Simulation summary

Crystal	Case	Theory	Result
initially clean Cu(110) with 11.2 N atoms added per nm²	recoil ejection of N from the surface, 0.72 nm² slab at 0 K, outermost N with 4 bonds to substrate Cu, launched at 6.331 eV along the outward normal, single run	r2SCAN molecular dynamics	kinetic energy of the nitrogen atom's motion normal to the surface at 82.36 fs into the trajectory 0.55 eV
initially clean Mo(100) with 7.6 N atoms added per nm²	recoil ejection of N from the surface, N atom 0.03 Å below the topmost atom, with 4 N-Mo bonds to the surface, 7.563 eV recoil along the outward surface normal, 0.79 nm² cell, 0 K, single trajectory	r2SCAN molecular dynamics	kinetic energy of the nitrogen atom's motion normal to the surface at 5.42 fs into the trajectory 6.37 eV; kinetic energy of the nitrogen atom's motion normal to the surface at 11.67 fs into the trajectory 4.10 eV; kinetic energy of the nitrogen atom's motion normal to the surface at 18.35 fs into the trajectory 2.30 eV; kinetic energy of the nitrogen atom's motion normal to the surface at 29.52 fs into the trajectory 1.07 eV; kinetic energy of the nitrogen atom's motion normal to the surface at 44.87 fs into the trajectory 0.59 eV; kinetic energy of the nitrogen atom's motion normal to the surface at 64.52 fs into the trajectory 0.38 eV